Calculated properties

At the GGA-PBEsol level, a neutral N interstitial in tetragonal WSi2 in I4/mmm (27-atom cell, Si-rich) shows a defect formation energy of 2.68 eV.
At the r²SCAN level, a neutral Mo vacancy (site 1 of 2) in molybdenum nitride (MoN) in P63/mmc (32-atom cell, Mo-rich growth conditions) shows a defect formation energy of 1.18 eV.